DFT results

Ru-for-Si substitution at the CSL interface of tetragonal MoSi2(110) and TiN(111) (Ti-terminated), substituting on the most open Si site, one solute atom per 0.71 nm², matched at 4:9 surface cells, rotated by 0.1°, TiN strained by 0.9% and 0.6%; DFT (r2SCAN) (remark: not checked against measurements; an idealized interface, with no sites tried inside the TiN; may not be fully relaxed); bulk-to-segregation-site energy difference for the solute, substitutional in bulk MoSi2 as reference (negative = exothermic segregation): -2.62 eV
rock salt AlN with Ga on 4.17% of the cation sites and La on 4.17% of the cation sites, stress-free, one quasi-random Al44Ga2La2N48 cell; HSE06 on r2SCAN+rVV10 geometries (remark: this method missed its lab check); computed band gap (counting any defect levels): 4.9 eV
a free-standing (001) film of 6 cation layers cut from antipolar orthorhombic (Pbca) HfO2, indexed on a 10.0 × 5.2 × 5.0 Å cell, bare, doped with 2 La for Hf and 1 O vacancy per 52 Å² cell, dopants in the outermost cation layer; r2SCAN+rVV10 (remark: this method missed its lab check); relative energy of La at this site vs. the film center (negative if more stable here): -1.258 eV per La
amorphous InGaO_x (In/Ga = 2/1), In atom (bonded to 6 O; 2.17 Å from the defect) at an O vacancy (charge +2; the missing O was bonded to 2 In and 2 Ga; nearest metals In at 1.8 Å, Ga at 2.1 Å, In at 2.2 Å, Ga at 2.6 Å and Ga at 3.4 Å); DFT (r2SCAN) (remark: such values missed their lab check, which had only other elements; a learned potential made the glass; includes a lasting rearrangement of the glass); ¹¹⁵In quadrupolar coupling constant C_Q: 282 MHz; asymmetry ηQ of the quadrupole coupling tensor: 0.13
monoclinic gallium sesquioxide, nearest-neighbor Li_Ga–Fe_Ga pair, charge 0, spin 5/2, on the Ga site with 4 O at a mean 1.84 Å and the Ga site with 6 O at a mean 2.00 Å, about C1 symmetry, nucleus: Ga with 6 O at 1.92 to 2.09 Å, 5.61 Å from the atom with the most spin; hybrid DFT (HSE06); ⁶⁹Ga quadrupole coupling constant: 13.5 MHz; asymmetry of the EFG tensor: 0.18; spin density integrated over the atom's Voronoi cell: -0.006 electrons; s-orbital spin population in the atom's PAW sphere: -0.004 electrons; l = 1 component of the spin population in the atom's PAW sphere: -0.007 electrons
an Al vacancy near the interface of pseudomorphic Al0.5Ga0.5N on GaN(0001), 4.1 Å into the Al0.5Ga0.5N from interface 1, the Ga face, (0001), of GaN against Al0.5Ga0.5N, at a site bonded to 4 N; HISS (remark: one site in one model; shallow levels aren't counted; the defect moves or rebonds away from this site; a broken-symmetry spin state); energetically favoured charge state with EF at the top of the GaN valence band: 4 e; stable charge state at the CBM of GaN: -3 e
the gas-phase addition RuO4 + SiCl(CH3)3 → RuO3(Si(CH3)3(O))Cl; transition-state theory with Eckart tunneling on r2SCAN-D4//ωB97X-D3(BJ) (remark: not checked against measurements; may be far slower at low pressure); log10 of the bimolecular rate constant in cm³/(molecule·s) at 100 °C (high-pressure limit): -32.5; log10 of the bimolecular rate constant in cm³/(molecule·s) at 200 °C (high-pressure limit): -28.6; log10 of the bimolecular rate constant in cm³/(molecule·s) at 300 °C (high-pressure limit): -26.1; log10 of the bimolecular rate constant in cm³/(molecule·s) at 400 °C (high-pressure limit): -24.3
hydroxylated (-111) surface of monoclinic HfO2 with 2.3 terminal OH/nm² and 2.3 bridging OH/nm², band of the wag of H bonded to Hf and Si (mixed with the bend of SiH bonded to Hf and two O; bend of OH bonded to two Hf; the higher in wavenumber of 2 such; one mode per cell) at the reacting site after the step O-H* + SiH3(NSi2H6) → O-SiH3* + disilazane, 1.3 nm² cell; rev-vdW-DF2 (remark: such values missed their lab check in r2SCAN+rVV10; the product may have lower forms); ω_harm: 885 cm-1
HfB2 (hafnium diboride) (space group P6/mmm), vacancy-mediated Pt diffusion, on Hf's site, paired with a vacancy of Hf; PBEsol on r2SCAN geometries (remark: not checked against measurements; an upper bound; activation energies built on it missed their lab check); migration energy in the (001) plane: 5.01 eV; upper bound on the migration barrier for three-dimensional diffusion: 8.76 eV; energy of the highest solute–vacancy exchange transition state above the lowest-energy solute–vacancy pair: 1.24 eV
zinc-blende ZnS (space group F-43m), vacancy of S, net spin 1 μB at charge +1 and 0 μB at charge 0; HISS + one-dimensional multiphonon theory with HSE06 coupling (remark: one charge is never the lowest (negative U); one vibration describes it poorly; other routes probably dominate; such values missed their lab check badly, and real capture can be far faster); direct non-radiative multiphonon capture cross-section for electrons at 300 K, defect initially in charge state +1: 1.2e-16 cm²
wurtzite AlN (space group P63mc), Ru on Al's site, charge -1, spin 1, about C3v symmetry, nucleus: Al with 4 N at 1.82 to 1.90 Å, 3.15 Å from the atom with the most spin, mean of 6 alike; PBEsol on HSE06 geometries (remark: the ground state is unsure); ²⁷Al quadrupolar coupling constant: -5.28 MHz; spin density integrated over the atom's Voronoi cell: 0.025 electrons
amorphous InGaO_x (In/Ga = 1/2), mean spectrum of 8 random O atoms, defect-free, quenched sample 5, 1 eV broadening, energy scale calibrated to ZnO's measured peak; r2SCAN with half a core hole (remark: not checked against measurements; a learned potential made the glass); O K-edge absorption cross section at the 1st of 2 peaks: 0.94 Mb; O K-edge absorption cross section at the 2nd of 2 peaks: 0.93 Mb
hydroxylated wurtzite ZnO(0001) (5.6 bridging OH nm⁻²), reaction OH* + H2S → SH* + H2O (surface group's replacement), 1.08 nm² cell; RPBE//r2SCAN+rVV10 (remark: not checked against measurements; a barrierless path may exist; a higher saddle may lie on the way; other bonds change too; the polar slab has an unscreened field; the product isn't quite the equation's; the saddle covers only a later part of the step); overall activation energy, largest rise from any state to a later one, with desorption included: 0.40 eV
Ti diffusion along the symmetrical [1-10] tilt boundary (Σ = 3, (112) boundary plane) in body-centred cubic Mo; DFT-PBEsol (remark: the same calculation in r2SCAN missed its lab check); Q along [1-10] (formation + migration): 4.07 eV; Q along [11-1] (formation + migration): 3.93 eV; activation energy difference relative to bulk diffusion, along the easiest direction: -0.45 eV; lowest grain-boundary diffusion activation energy relative to bulk, including the segregation energy: -0.34 eV
a 3-atom Sb cluster on bare NiSi(010), in the setting Pnma, whose b is the shortest axis, lowest form found, including any reaction with the surface; RPBE (remark: the same calculation in r2SCAN+rVV10 missed its lab check; may include a change of the surface itself; it reacts with the surface, and a lower structure may well be missing; the thin slab distorts; the surface is metastable, as it has a lower form); binding energy per atom relative to isolated adatoms (positive = bound): -0.17 eV
hydroxylated α-cristobalite SiO2(101) (single silanols, 4.9 OH/nm²), band of the O-H stretch of hydrogen-bonded OH bonded to Hf and Si (one mode per cell) at the reacting site before the step O-HfCl3* + tBuOH → O-HfCl2(OtBu)* + HCl (earlier: HfCl4 binds at O-H and loses Cl as HCl), 1.6 nm² cell; DFT-PBEsol (remark: not checked against measurements); infrared intensity I⊥ (per cell, field perpendicular to the surface plane): 4.1 km/mol